Computed values

At the r2SCAN+rVV10 level, RbCuSe4 (space group P212121) shows a conduction-band effective mass of 0.74 mₑ. According to r²SCAN, Mg6Pd5Bi (space group Immm) has a bare conduction-electron plasma energy E_p of 5.20 eV, a minimum unscreened plasma energy over polarizations of 4.90 eV, an energy of the lowest plasmon mode of 13.71 eV, a Q_LSP (−ε′/ε″) at 633 nm of 0.88, a solar absorptivity of the opaque material of 27 % and a light transmittance τ_v of a 10 nm layer of 29 %. According to r²SCAN, Cu2MgCr4S8 (space group R-3m) has an n-type DOS effective mass of 1.1 mₑ, a N_C (300 K) of 2.7e+19 per cm³, a separation between the lowest conduction band and the next one of the same spin of 0.54 eV, an energy offset to the CBM of the other spin channel of 0.28 eV, an effective hole mass of 2.5 mₑ and a DOS effective mass m*_DOS (holes) of 3.3 mₑ. According to r²SCAN, Ti5MnRu6 (space group Immm) has a DOS(E_F) of 0.52 per eV per atom. At the r²SCAN level, Y5Cu (space group C2/m) shows a V_zz at the Cu nucleus of -2.09 ×10²¹ V/m², an asymmetry parameter η of the Cu EFG tensor of 0.63, an unsigned quadrupole coupling constant (QCC) of Cu of 11.1 MHz and a highest nuclear quadrupole resonance frequency of copper of 5.92 MHz. At the r²SCAN level, Rb2Mg3NbF12 (space group R-3m) shows a formation energy per atom of -3.50 eV atom⁻¹. At the r2SCAN+rVV10 level, Rb2KScI6 (space group Fm-3m) shows an energy above hull (E_hull) of 69 meV atom⁻¹, a cohesive energy E_c of 3.10 eV atom⁻¹, a ρ of 3.70 g/cm^3 and a formation energy with SOC of -1.528 eV atom⁻¹. According to r²SCAN, Zn6O(BO3)3(OH) (space group R3c) has an n-type DOS effective mass of 0.45 mₑ, a N_C (300 K) of 7.5e+18 per cm³, a splitting between the lowest and second-lowest conduction bands of 2.00 eV, an effective hole mass of 3.2 mₑ, a DOS effective mass m*_DOS (holes) of 8.6 mₑ and an effective density of states for holes at room temperature of 6.3e+20 per cm³.